crystal & space group & functional & E$_{form}$ [eV per atom] \\
\hline
IrCu2Ag & P4/nmm & r²SCAN & 0.0 \\